CH2CO* → CH2* + CO* on Si-terminated CoSi2(111) by rev-vdW-DF2 => d_TS(C–C) of the breaking bond 2.45 Å, imaginary frequency of the transition state (magnitude, rigid slab) 113 cm^-1, net atomic Bader charges summed over the adsorbate in the transition state -1.45 e, zero-point energy correction to the forward activation energy -0.07 eV
decomposition of adsorbed CF3C(O)2CHC(CF3)O to adsorbed CHC(CF3)O and adsorbed CF3C(O)O on the Rh(211) surface by rev-vdW-DF2 => d_TS(C–C) of the breaking bond 1.97 Å, imaginary frequency of the transition state (magnitude, rigid slab) 391 cm^-1, net atomic Bader charges summed over the adsorbate in the transition state -1.24 e, zero-point energy correction to the forward activation energy -0.02 eV
c-C5(ads) → CCCCC(ads) on Mo(321), ring-C5: a ring of bare carbon atoms by rev-vdW-DF2 => d_TS(C–C) of the breaking bond 2.00 Å, imaginary frequency of the transition state (magnitude, rigid slab) 486 cm^-1, net atomic Bader charges summed over the adsorbate in the transition state -2.64 e, zero-point energy correction to the forward activation energy -0.05 eV
decomposition of adsorbed CF3C(O)2CHC(CF3)O to adsorbed CHC(CF3)O and adsorbed CF3C(O)O on the Ru(0001) surface by rev-vdW-DF2 => d_TS(C–C) of the breaking bond 1.98 Å, imaginary frequency of the transition state (magnitude, rigid slab) 413 cm^-1, net atomic Bader charges summed over the adsorbate in the transition state -1.40 e, zero-point energy correction to the forward activation energy -0.03 eV